{"formula": "InGaZnO₄ in the amorphous phase", "case": "O atom (bonded to 1 In, 1 Ga and 1 Zn; 3.87 Å from the defect) at interstitial H (charge +1; as a hydroxyl; nearest metals Ga at 2.5 Å, Zn at 2.6 Å, Zn at 2.7 Å, In at 2.7 Å and Zn at 3.1 Å)", "xc": "LAK on r²SCAN geometries", "remark": "such values missed their lab check; a learned potential made the glass", "NQCC C_Q for ¹⁷O [MHz]": 4.48}